First-principles data

We ran HSEsol on Zn30OTe24S5 (space group Cm) and found that its calculated E_g (with SOC) is 1.28 eV, its density ρ is 5.62 g cm⁻³ and its energy relative to competing phases is 50 meV per atom.

When TbTa3O9 (space group C2/m) is calculated with HSE06 (remark: 4f levels left out), the calculated E_g (with SOC) is 3.78 eV.

When Cu16Zn7SnGe8S32 (space group P-4) is calculated with r²SCANh, the calculated E_g (with SOC) is 1.28 eV, the density ρ is 4.39 g cm⁻³ and the energy relative to competing phases is 23 meV per atom.

When Ca11ThC24 (space group C2/m) is calculated with r²SCANh, the calculated E_g (with SOC) is 0.31 eV, the density ρ is 2.76 g cm⁻³ and the energy relative to competing phases is 95 meV per atom.

We ran HSE06 on BiTa6O10(AsO4)5 (space group P-4) and found that its calculated E_g (with SOC) is 3.10 eV.

We ran HSE06 on AgCu9Be5Si5Te20 (space group I-4) and found that its calculated E_g (with SOC) is 1.22 eV.

We ran HSEsol on Mg8Cd7Sn16GeP32 (space group P-4) and found that its calculated E_g (with SOC) is 0.54 eV, its density ρ is 4.15 g cm⁻³ and its energy relative to competing phases is 36 meV per atom.

When Li2Tl3AgIn6Se12 (space group C2/m) is calculated with HSE06, the calculated E_g (with SOC) is 0.72 eV.

We ran HSE06+D3 on MgCdGe2N4 (space group Pc) and found that its calculated E_g (with SOC) is 3.06 eV and its energy relative to competing phases is 29 meV per atom.

We ran HSE06 on AgGa5Se8 (space group P1) and found that its calculated E_g (with SOC) is 1.62 eV.

When Sr4AgInTe2O12 (space group P-1) is calculated with HSE06, the calculated E_g (with SOC) is 1.97 eV.

When Ba23HgSb8(BO3)8 (space group Cm) is calculated with HSEsol, the calculated E_g (with SOC) is 0.48 eV, the density ρ is 5.17 g cm⁻³ and the energy relative to competing phases is 50 meV per atom.